Computed values

Within r²SCAN, Mo on Ga's site in zinc-blende GaAs (space group F-43m) (charge +1, 2 unpaired electrons) is found to have an off-centre shift of molybdenum relative to the lattice site of 0.00 Å. A substitutional molybdenum impurity in Ge (neutral charge state, spin magnetic moment 2 μ<sub>B</sub>) was studied in r²SCAN, where its off-centre shift of molybdenum relative to the lattice site equals 0.00 Å.